Formula & Case & Theory & Remark & Result \\
\hline
amorphous HfO$_2$ with 6.7 OH groups/nm² & C atom (bonded to H, 2 C and Hf; one of 5 alike) of intact adsorbed HfCp(NMe2)3, coverage 0.84 per nm² & r2SCAN+rVV10 & one small patch, and a learned potential made the glass; at best metastable, as a reacted form is lower; a bond of the surface opens & bond distance R(C–H) 1.08 Å; d$_{min}$(C–C) 1.41 Å; maximum bond distance r$_{max}$(C–C) 1.42 Å; bond distance R(C–Hf) 2.58 Å; vertical offset Δz from the highest non-H atom of the pre-adsorption surface 3.5 Å \\
polar orthorhombic (Pca21) HfO2 with Al on 12.5% of the cation sites and compensating vacancies on 3.12% of the O sites & stress-free, one quasi-random Hf28Al4O62 cell, single domain, axis 1 the long one and 3 along the polarization as counted from fluorite & r2SCAN+rVV10 & a more distorted form of the stress-free polar phase is lower & clamped-ion contribution to the piezoelectric constant e33 0.48 C m⁻²; internal-relaxation part of the piezoelectric stress coefficient e33 -2.92 C m⁻²; elastic constant C33 without internal-strain relaxation 450 GPa \\
CH$_3$C(CH)OH adsorbate on Rh(211) & - & rev-vdW-DF2 & - & total net Bader charge summed over the adsorbate atoms -0.08 e; adsorption-induced work function change at a coverage of one adsorbate per 1.07 nm² -0.45 eV; highest harmonic vibrational frequency of the adsorbate 3250 cm-1 \\
pristine RuAl(110) & Cl atom (in ClSi; bonded to Si) of reacted SiCl2 (split into ClSi (on Al and Ru) and Cl (on Al and Ru)), coverage 1.00 per nm² & r2SCAN ΔSCF on r2SCAN+rVV10 geometries & its lab check passed, but had no case like this; other products may be lower & Fermi-referenced Cl 2p3/2 XPS binding energy calibrated to a single measured peak 198.98 eV \\
the gas-phase reaction TaO(NH2)3 → TaO(NH2)2 + NH2 & - & a collision-limit estimate on ωB97M-V//PBE0-D3(BJ) & not checked against measurements; a structure keeps a stray imaginary mode & log10 of an upper bound on the high-pressure rate constant in s⁻¹ at 200 °C -28.9; log10 of an upper bound on the high-pressure rate constant in s⁻¹ at 300 °C -20.8; log10 of an upper bound on the high-pressure rate constant in s⁻¹ at 400 °C -15.1 \\
isolated Tc⁰–Pt⁰ atom pair & lowest electronic state found & scalar-relativistic r2SCAN & - & highest occupied molecular orbital (HOMO) energy at r = 0.4 Å -4.02 eV; highest occupied molecular orbital (HOMO) energy at r = 0.45 Å -3.49 eV; highest occupied molecular orbital (HOMO) energy at r = 0.5 Å -3.32 eV; highest occupied molecular orbital (HOMO) energy at r = 0.6 Å -3.46 eV; highest occupied molecular orbital (HOMO) energy at r = 0.7 Å -4.79 eV; highest occupied molecular orbital (HOMO) energy at r = 0.8 Å -4.69 eV \\
low-density amorphous structure of InGaZnO$_4$ at 5.24 grams per cubic centimetre & In atom (bonded to 4 O; 3.75 Å from the defect) at interstitial H (charge -1; as H on metal; nearest metals Zn at 1.6 Å, Zn at 1.7 Å, Ga at 2.7 Å, Zn at 3.1 Å and In at 3.1 Å) & DFT-r2SCAN & such values missed their lab check, which had only other elements; a learned potential made the glass; usually not the lowest form at this charge & C_Q(¹¹⁵In) 253 MHz; quadrupole asymmetry parameter η 0.34 \\
amorphous Al$_2$O$_3$ film surface carrying 7.2 fluorine atoms per nm² & reaction Al* + 3 F* + 3 CH3OH(g) → Al vacancy + Al(OCH3)3(g) + 3 HF(g) at a top Al atom (originally bonded to 2 O and 2 F), 1.11 nm² cell & r2SCAN+rVV10 & this method missed its lab check on which materials etch; one patch of a glass that a learned potential made; the surface is metastable, as it has a lower form & ΔE$_{rxn}$ per atom removed (overall reaction) 4.88 eV \\
antipolar orthorhombic (Pbca) Hf0.5Zr0.5O2 with Ti on 6.25% of the cation sites & clamped to the polar phase's (001) plane at -2% biaxial strain, in its own lowest orientation, one quasi-random Hf15Zr15Ti2O64 cell & r2SCAN+rVV10 & not checked against measurements & film energy relative to the polar orthorhombic phase (Pca2_1) film -40.3 meV per formula unit \\
Si$_2$H$_6$ adsorbate on dimerized Si$_{0.5}$Ge$_{0.5}$(100), 2×1 reconstruction, every dimer atom carrying exactly one Cl & coverage 0.82 per nm², reacted: split into SiH3Cl (with Cl from the surface, unbound) and SiH3 (on Ge), 1 Si-Si bond opened & HSE06-D3//r2SCAN+rVV10 & not checked against measurements; one random arrangement of the alloy; other products may be lower & reaction energy for chemisorption from the gas, with reaction at the surface (negative = exothermic) -1.02 eV \\
unpassivated, adsorbate-free Si(001) surface, 2×1 & reaction Al (adatom) + Si (top layer) → Al (top layer) + Si (adatom) (incorporation of an adatom), 2.36 nm² cell & r2SCAN+rVV10 & not checked against measurements & energy change on incorporation (negative if favorable) -0.10 eV \\
dipolar dissociation (DD) channel e⁻ + MnO$_3$ → O⁻ + [MnO$_2$]⁺ + e⁻ (gas phase) & - & r2SCAN-D4//ωB97X-D3(BJ) & not checked against measurements; the double hybrid and the other functionals disagree; a ground state's spin is unsure & 0 K thermochemical limit for the reaction 13.09 eV \\